First-principles data

Q: What does AM05 give for ordered Al0.75In0.25Se in Pm-3m, #221?
A: The formation energy is -0.35 eV per atom.

Q: What does HSE06 give for Pd2InMg in Fm-3m (remark: doubtful: it includes the strain energy of another functional's geometry)?
A: The formation energy is -0.85 eV per atom.

Q: What does vdW-DF-C09 give for Hf2ZrMoSe8 in C2/m, #12 (remark: not the ground state; doubtful: it includes the strain energy of another functional's geometry)?
A: The formation energy is -1.10 eV per atom.

Task: estimate the LDA result for ZrVSn in P4/nmm, #129.
Answer: formation energy -0.33 eV per atom